First-principles data

With r2SCAN+rVV10, we obtain for Pt on Sb's site in stibnite Sb2S3 (Pnma) (on the 4c site with 5 S neighbours at a mean 2.70 Å) (remark: this charge state isn't settled) a shortest Pt–S separation, defect charge -3 of 2.26 Å and an off-center distance of the Pt dopant, charge state -3 of 1.41 Å. Calculations on interstitial platinum in ordered ZnSe0.25S0.75 (P-43m) (ordered phase of the alloy) with r²SCAN yield a shortest Pt–S separation, defect charge +2 of 2.46 Å, a shortest Pt–S separation, defect charge +1 of 2.24 Å and a shortest Pt–S separation, defect charge 0 of 2.29 Å.